Compound & System & Method & Remark & Lower limit of log10 of the uptake rate on Mo(110) over that on Si3N4 (150 °C) & Lower limit of log10 of the uptake rate on Mo(110) over that on Si3N4 (250 °C) & Lower limit of log10 of the uptake rate on Mo(110) over that on Si3N4 (350 °C) & Upper limit of log10 of the uptake rate on Mo(110) over that on Si3N4 (150 °C) & Upper limit of log10 of the uptake rate on Mo(110) over that on Si3N4 (250 °C) & Upper limit of log10 of the uptake rate on Mo(110) over that on Si3N4 (350 °C) \\
\hline
bare Mo(110) vs. amorphous Si3N4 (4.3 nm⁻² NH2, 4.3 nm⁻² NH) & initial uptake of Mo(C6H6)2 after the inhibitor acetylacetone (enol) (100 Pa; a full layer wherever it stays), precursor at 10 Pa & transition-state theory on r2SCAN+rVV10 (no better than guessing on published processes) & this method missed its lab check on sticking probabilities; first steps on ideal surfaces, not a film's selectivity; one patch of a glass that a learned potential made; the limits are for a further step that takes 1 s or no time; the slab has a lower form; this approach missed its lab check on selectivity; uptake on Mo(110) is rough; uptake on Si3N4 may be too low & -6.8 & -4.7 & -3.3 & -3.2 & -1.9 & -1.1 \\